With PBEsol, we obtain for a two-dimensional structure of ordered MoS1.5Te0.5 (under an in-plane biaxial strain of +3%) an electron affinity of 4.35 eV.
Calculations on a two-dimensional structure of gallium(II) sulfide (GaS) (under an in-plane biaxial strain of +4.8%) with PBE yield an electron affinity of 4.77 eV.
Calculations on a two-dimensional structure of ordered HfS1.5Se0.5 with r²SCAN yield an electron affinity of 5.06 eV.
With HSE06@PBE, we obtain for a two-dimensional structure of GeSb2SeTe3 (under an in-plane biaxial strain of +4%) (remark: doubtful) an electron affinity of 4.28 eV.
Calculations on a two-dimensional structure of PtPI (under an in-plane biaxial strain of +2%) with PBE (remark: doubtful) yield an electron affinity of 3.98 eV.
Calculations on a two-dimensional structure of boron phosphide (BP) with PBE yield an electron affinity of 4.40 eV.
Calculations on a two-dimensional structure of stannous oxide (SnO) (ε_xx = +4.8%, other strain components zero, x ∥ shortest lattice vector) with r²SCAN yield an electron affinity of 2.37 eV.
With rSCAN, we obtain for a sheet of GeSb2Te4 (-2% biaxial strain in its plane) (remark: doubtful) an electron affinity of 3.91 eV.
Calculations on a two-dimensional structure of ordered PbS0.5Se0.5 (under an in-plane biaxial strain of +1%) with r²SCAN yield an electron affinity of 2.81 eV.
With r²SCAN, we obtain for a two-dimensional structure of Al3TeSeS an electron affinity of 3.75 eV.
With HSE03, we obtain for a two-dimensional structure of tin(IV) sulfide (SnS2) an electron affinity of 5.10 eV.
With HSE06, we obtain for a two-dimensional structure of GeSnS2Se2 an electron affinity of 5.34 eV.
Calculations on a two-dimensional structure of Bi5SbS9 (under an in-plane biaxial strain of +2%) with HSE03 yield an electron affinity of 5.45 eV.
Calculations on a two-dimensional structure of ZrHf2S2Se4 (ΔL/L_0 = +2.25% along the in-plane direction orthogonal to a shortest lattice vector, other dimensions clamped) with r²SCAN+rVV10 (remark: doubtful) yield an electron affinity of 4.96 eV.
Calculations on a two-dimensional structure of SnSSe (in the PtSSe lattice) with LDA yield an electron affinity of 5.16 eV.
With HSEsol, we obtain for a two-dimensional structure of In3ScBi2Sb2Te12 (under an in-plane biaxial strain of +3%) an electron affinity of 5.06 eV.
With r²SCAN, we obtain for a sheet of SnSb2Se2Te2 (+3.2% uniaxial strain along a shortest lattice vector, other dimensions held) (remark: doubtful) an electron affinity of 4.56 eV.
Calculations on a sheet of PbSe (-1.2% biaxial strain in its plane) with optB88-vdW yield an electron affinity of 3.24 eV.
Calculations on a sheet of BN with HSE06@PBE yield an electron affinity of 0.98 eV.
With HSE06@PBE, we obtain for a two-dimensional structure of indium monoselenide (InSe) (under an in-plane biaxial strain of +0.75%) an electron affinity of 4.47 eV.
Calculations on a two-dimensional structure of germanium monotelluride (GeTe) (under an in-plane biaxial strain of +0.5%) with HSE03 yield an electron affinity of 3.35 eV.
With optB86b-vdW, we obtain for a two-dimensional structure of chromium oxybromide (CrOBr) (under an in-plane biaxial strain of +3%) an electron affinity of 4.99 eV.
Calculations on a two-dimensional structure of SnZrS4 with LDA yield an electron affinity of 6.57 eV.
Calculations on a two-dimensional structure of GaInSSe (uniaxial Δa/a_0 = +2%, with a the shortest lattice vector) with PBE (remark: doubtful) yield an electron affinity of 4.69 eV.
With PBE, we obtain for a two-dimensional structure of Ge3S4Se2 (remark: doubtful) an electron affinity of 5.50 eV.
Calculations on a two-dimensional structure of antimony(III) telluride (Sb2Te3) with HSE06 yield an electron affinity of 4.10 eV.
Calculations on a two-dimensional structure of In2Sb2STe5 with r²SCAN+D3(BJ) (remark: doubtful) yield an electron affinity of 4.81 eV.
Calculations on a sheet of PbS with LAK (remark: doubtful) yield an electron affinity of 4.86 eV.
Calculations on a sheet of HfZr3Se6S2 with PBE yield an electron affinity of 5.23 eV.
Calculations on a two-dimensional structure of TiSSe (in the HfSSe lattice) with LDA (remark: doubtful) yield an electron affinity of 5.50 eV.
Calculations on a two-dimensional structure of In3Se2S (under an in-plane biaxial strain of +1.5%) with PBEsol (remark: doubtful) yield an electron affinity of 4.66 eV.
Calculations on a two-dimensional structure of BiSbTe3 (under an in-plane biaxial strain of -1%) with PBEsol yield an electron affinity of 4.21 eV.